formula, symmetry, case, theory, remark, result
Cs2ScCl5, P4/mmm, "S substituting for Cl (6-fold site), 1 in 20", r2SCAN, -, total magnetization of the cell 1 μ_B; largest local magnetic moment (spin contribution) 0.469 μ_B
Pb3Sn2SeTe4, "Imm2, no. 44", -, PBEsol, doubtful: the gap is so narrow that the bands may be inverted, electron band mass 0.13 mₑ
CuHg2GaS4, I-42m, -, PBEsol, -, formation energy from the elements -0.38 eV per atom
Ti2NbAl9, "I4/mmm, no. 139", "Nb_Ti⁰, supercell of 48 atoms", HSE06, -, electronic DOS in a window of about ±0.4 eV centered on the Fermi energy 0.257 states/eV per atom
YbB6, "Pm-3m, no. 221", "(110) face, film thickness 14.5 Å", PET-OMat-S (machine-learned potential), -, surface energy per unit area 2.33 J m⁻²
La2H4BrCl, "P2/m, no. 10", -, r2SCANh, doubtful: it includes the strain energy of another functional's geometry, ΔH_mix relative to LaH2Br (R-3m) and LaH2Cl (R-3m) 0.394 meV per atom
NbV4W5, "P4/mmm, no. 123", -, HSE06, -, electronic DOS in a window of about ±0.2 eV centered on the Fermi energy 0.671 states/eV per atom
La3Al2Sn2, "Immm, no. 71", "(100) face, film thickness 11.0 Å", PBEsol, -, electronic DOS in a window of about ±0.2 eV centered on the Fermi energy 1.009 states/eV per atom
Nb8Ru, I4/mmm, -, BEEF-vdW, -, calculated band-gap energy 0.00 eV
Zr8Ni2AlGa, "P422, no. 89", -, LDA, doubtful: it includes the strain energy of another functional's geometry, formation energy from the elements -0.34 eV per atom
Zn2Mo3O8, "P63mc, no. 186", -, r2SCAN+D3(BJ), doubtful: this method may have relaxed the cell to another structure than the given one, formation energy from the elements -1.94 eV per atom
Sc3Ru2Au, "P4/mmm, no. 123", "(101) face, film thickness 12.3 Å", HSE06, doubtful: it includes the strain energy of another functional's geometry, surface energy per unit area 2.11 J m⁻²
Ti5Ru6As, "Immm, no. 71", "(001) face, film thickness 19.3 Å", HSE06, doubtful: it includes the strain energy of another functional's geometry, surface energy per unit area 2.99 J m⁻²
HfTi5Ga6, Immm, "(001) surface, 11.9 Å film", PBEsol, -, electron work function 4.08 eV
SrAgVTe3, P21/m, "(010) surface, 4.2 Å film", PBEsol, -, electron work function 4.22 eV
Mg3Ga, "R-3m, no. 166", -, BEEF-vdW, -, electronic DOS in a window of about ±0.4 eV centered on the Fermi energy 0.373 states/eV per atom